Calculated properties

Within PBEsol on HSE06 geometries, the Cl<sub>O</sub>-F<sub>i</sub> associate in baddeleyite (ZrO<sub>2</sub>) (charge +1, spin 1/2, on the O site with 3 Zr at a mean 2.09 Å, about C1 symmetry, nucleus: Cl with 1 O at 2.21 Å, 4 Zr at 2.47 to 2.92 Å and 1 F at 2.49 Å, part of the defect, 2.21 Å from the atom with the most spin) (remark: this charge is never the stable one; the isotropic part lacks core polarization; in a test radical the isotropic part was over 25% off the all-electron value) is found to have a ³⁵Cl isotropic hyperfine coupling constant of 73.6 MHz and an anisotropic HFCC b for ³⁵Cl (A∥ = a<sub>iso</sub> + 2b) of 53.3 MHz.